crystal & case & theory & remark & result \\
\hline
OH-terminated α-cristobalite SiO₂(101) with 4.9 OH nm⁻² as single silanols & reaction O-SnMe3* + H2O → O-SnMe2(OH)* + CH4 (co-reactant's ligand exchange; following O-H* + SnMe4 → O-SnMe3* + CH4; the grafted Sn is bonded to one O of the surface), 1.63 nm² surface cell & r2SCAN+rVV10 & - & theoretical thin-slab Eg including surface states prior to reaction 5.75 eV; theoretical band gap of the thin slab at the transition state (surface states included) 4.86 eV; theoretical HOMO–LUMO gap of the thin slab after reaction (including surface states, any gaseous by-product removed) 6.01 eV \\
Si(110), with one H on each top Si atom & etch step (*Si)(*SiH)Si(OH)2 + H2O(g) + NH3(g) → (*SiH)Si(OH)3 + *SiH + NH3(g) (H2O breaking the Si-Si back bond, with NH3 as the proton's relay; once the site has reacted with 1 H2O), 1.25 nm² cell & HSE06-D3(BJ)//r2SCAN+rVV10 & its k-points omit Γ, so the gap may be too wide & theoretical Eg of the thin slab before reaction, surface states included 2.48 eV; highest occupied level of the slab relative to the vacuum level before reaction -5.43 eV; slab conduction band minimum (CBM) including surface states, relative to vacuum, before reaction -2.95 eV; theoretical HOMO–LUMO gap of the thin slab after the step (including surface states, any gaseous product removed) 2.55 eV; vacuum-aligned highest occupied level of the product slab, free of gaseous products -5.62 eV; lowest unoccupied energy level of the slab relative to vacuum after the reaction step and removal of any gaseous product -3.07 eV \\